Computed values

According to HSE03, the (010) surface of SnGe2SeTe2 (Cm) (8.4 Å film) (remark: doubtful: the k-mesh, or the interpolation on it, may be too coarse) has a calculated minimum vertical band gap of 0.585 eV.